Simulation summary

crystal & symmetry & system & functional & result \\
\hline
MgHg2STe2 & No. 8 & - & r2SCAN & calculated largest E_g near the Fermi energy 0.455 eV; calculated energy of the lowest unoccupied state relative to the highest occupied state 0.455 eV \\
CoNi3Cu2(11-20) surface & No. 156 & 7.4 Å thick layer & PBEsol & surface energy γ 2.5 J/m² \\